Simulation summary

monoclinic MgHg₂STe₂ (space group Cm, monoclinic) by RS-DDH → calculated bandgap energy 0.8 eV
Nb4Ir3Pt (space group P2/m), at 5 GPa by SG4 → calculated bandgap energy 0.0 eV
Rb2KAu3Bi2 (space group R-3m) by MS0 → calculated bandgap energy 1.2 eV
monoclinic AgInSn (space group C2/m, monoclinic), -1% strain applied along the [001] axis by mBEEF → calculated bandgap energy 0.0 eV
tetragonal BaTeSe₂ (space group P4mm, tetragonal) by r2SCAN → calculated bandgap energy 0.0 eV
orthorhombic Yb₂Co₃NiSi₄ (space group C222, orthorhombic) by HSEsol → calculated bandgap energy 0.0 eV
monoclinic C₆I₆ (space group P2₁/c, monoclinic) by TPSSh → calculated bandgap energy 1.9 eV
tetragonal CdZn₂HgS₄ (space group I4̄, tetragonal) by sX-LDA → calculated bandgap energy 1.8 eV
Ta4Ni (space group I4/m) by PBEsol+DMFT → calculated bandgap energy 0.0 eV
orthorhombic Ge₂HfSiO₈ (space group Pmmm, orthorhombic), same cell size and shape as Ge₂TiSiO₈ by DD-r2SCANH → calculated bandgap energy 4.8 eV
triclinic C₂H₁₈CdN₂O₁₂S₂ (space group P1̄, triclinic), +1.6% biaxial strain in (001), no Poisson relaxation by DD-RSH-CAM → calculated bandgap energy 9.8 eV
monoclinic AgCrTe₂ (space group Cm, monoclinic) by HSE06 (remark: not the ground state; doubtful: so small a gap may close between the k-points) → calculated bandgap energy 0.1 eV